First-principles data

At the r²SCAN+rVV10 level, the etch step (*O)SiF3 + HF(g) + H2O(g) → *OH + H2O(g) + SiF4(g) (HF breaking the last Si-O back bond, with H2O as the proton's relay; once the site has reacted with 2 HF) on low-cristobalite SiO$_2$(101) surface with 4.9 F per 100 Å² (simulation cell of 1.63 nm²) (remark: the saddle covers only a later part of the step) shows a Si-F distance at the transition state (a bond that the reaction forms) of 1.70 Å, a O-H distance at the transition state (a bond that the reaction forms, shorter of two) of 0.98 Å, a O-H distance at the transition state (a bond that the reaction forms, longer of two) of 1.53 Å, a scissile F–H bond length in the transition structure of 2.59 angstrom, a scissile O–H bond length in the transition structure of 1.04 angstrom and a scissile Si–O bond length in the transition structure of 1.76 angstrom.